cubic CsK2Sb, point defect Na_Cs, sublattice concentration 1/8
functional: PET-MAD-S 1.6 (machine-learned potential)
substitution energy: 0.59 eV

gallium aluminum arsenide (GaAl3As4) (space group P3m1), point defect Zn_Al (site 2 of 3), sublattice concentration 1/12
functional: r2SCAN
substitution energy: 1.30 eV

cubic Laves phase TiCo2, point defect Y_Ti, sublattice concentration 1/8
functional: SOGGA
substitution energy: 0.86 eV

titanium iridium oxide (TiIr3O8) (space group R-3), point defect Cl_O (next to 3 Ir), sublattice concentration 1/16
functional: PBEsol
substitution energy: 2.82 eV

intermetallic WIr2In (space group P4/mmm), point defect Al_In, sublattice concentration 1/8
functional: SOGGA
substitution energy: -1.04 eV

CrPO5 (space group Cc), point defect Mo_Cr, sublattice concentration 1/4
functional: PBEsol
remark: doubtful: two programs disagree under PBEsol
substitution energy: -0.86 eV

CaPt7Sb2P2 (space group I4/mmm), point defect In_Sb, sublattice concentration 1/4
functional: r2SCAN+SOC
remark: doubtful: it includes the strain energy of another functional's geometry
substitution energy: -0.03 eV

intermetallic Ru5Rh7 (space group P2/m), point defect Au_Rh (next to 5 Rh and 7 Ru), sublattice concentration 1/14
functional: MS1
remark: doubtful: it includes the strain energy of another functional's geometry
substitution energy: 0.77 eV

MgCd2Hg4Te7 (space group Cm), Sb substituting for Te (next to 3 Cd and 1 Hg), 1 in 21
functional: MS-B86bl
remark: doubtful: it includes the strain energy of another functional's geometry
substitution energy: 1.32 eV

Ge (space group P43212), point defect W_Ge (site 1 of 2), sublattice concentration 1/48
functional: r2SCAN
remark: doubtful
substitution energy: 3.50 eV

Mg2PdBi (space group P4/mmm), Zn substituting for Mg, 1 in 16
functional: HSE06
substitution energy: 0.50 eV

Hf3Zr3CN3 (space group P1), point defect Sn_Zr (next to 2 C and 4 N), sublattice concentration 1/9
functional: HSE06
remark: doubtful: it includes the strain energy of another functional's geometry
substitution energy: 5.92 eV

TiPdNi4 (space group F-43m), Au substituting for Pd, 1 in 4
functional: MACE-MPA-0 (machine-learned potential)
substitution energy: 0.19 eV

SnTe (space group Pnma), Al substituting for Sn, 1 in 16
functional: PET-MAD-S 1.6 (machine-learned potential)
remark: doubtful: it includes the strain energy of another functional's geometry
substitution energy: 0.38 eV

vanadium tungsten boride (VW2B2) (space group P4/mbm), point defect Ti_V, sublattice concentration 1/6
functional: LDA
remark: doubtful: it includes the strain energy of another functional's geometry
substitution energy: -0.21 eV

Mg2Cd4S3Se3 (space group P2/m), point defect Cl_Se (next to 2 Cd and 4 Mg), sublattice concentration 1/6
functional: PBEsol+D3(BJ)
remark: doubtful: it includes the strain energy of another functional's geometry
substitution energy: -0.59 eV

intermetallic Mg5In4Ga (space group P4/mmm), point defect Cd_In (site 2 of 2), sublattice concentration 1/16
functional: r2SCAN+rVV10+SOC
remark: doubtful: it includes the strain energy of another functional's geometry
substitution energy: 0.12 eV

calcium palladium tin germanide (Ca2Pd4SnGe3) (space group C222), point defect Zn_Ge (4-fold site), sublattice concentration 1/9
functional: PET-OMat-S (machine-learned potential)
substitution energy: -0.13 eV

Cd3Tl2Sb3 (space group P-1), P substituting for Sb (next to 3 Cd and 1 Sb), 1 in 12
functional: MACE-MPA-0 (machine-learned potential)
substitution energy: 0.32 eV

delafossite LaCuO2 (space group R-3m), point defect Eu_La, sublattice concentration 1/8
functional: PBEsol
substitution energy: 1.21 eV

intermetallic Ba6IrPt2 (space group R-3), point defect Y_Ba, sublattice concentration 1/24
functional: r2SCAN
substitution energy: -0.15 eV

titanium cobalt silicide (TiCoSi4) (space group R-3m), point defect Ge_Si (6-fold site), sublattice concentration 1/16
functional: LDA
remark: doubtful: it includes the strain energy of another functional's geometry
substitution energy: 0.61 eV

BaPdGeSi2 (space group I4mm), point defect As_Ge, sublattice concentration 1/5
functional: PBEsol
substitution energy: -0.26 eV

Co2Si (space group Pnma), Fe substituting for Si, 1 in 8
functional: SOGGA
remark: doubtful: it includes the strain energy of another functional's geometry
substitution energy: 2.25 eV

AgSO4 (space group I-4), point defect N_O, sublattice concentration 1/16
functional: PBEsol
substitution energy: 3.31 eV

Cu3AsS4 (space group P-43m), vanadium incorporated on the As sublattice, sublattice concentration 1/4
functional: r2SCAN
substitution energy: -2.77 eV

GaAl7As4Sb4 (space group R3m), point defect Sn_Sb (site 2 of 4), sublattice concentration 1/12
functional: HSE06
remark: doubtful: it includes the strain energy of another functional's geometry
substitution energy: 1.08 eV

intermetallic LaY5Bi6 (space group C2/m), point defect Te_Bi (site 2 of 2), sublattice concentration 1/18
functional: r2SCAN+D3(BJ)-ATM
substitution energy: -1.22 eV

intermetallic Ti2NbAl9 (space group C2/m), point defect Ge_Al (site 2 of 5), sublattice concentration 1/27
functional: SCAN
remark: doubtful: it includes the strain energy of another functional's geometry
substitution energy: -0.09 eV

AuGaSe2 (space group P42/m), P substituting for Se, 1 in 16
functional: r2SCAN+D4
remark: doubtful: it relaxed to a cell whose proportions differ from the given one's by over 8%
substitution energy: 1.76 eV

ZrNi2Si2 (space group I4/mmm), Li substituting for Ni, 1 in 10
functional: PET-OMat-S (machine-learned potential)
substitution energy: 0.81 eV

Sc5Si3 (space group P63/mcm), Gd substituting for Sc (8-fold site), 1 in 20
functional: PET-OMat-S (machine-learned potential)
substitution energy: 0.68 eV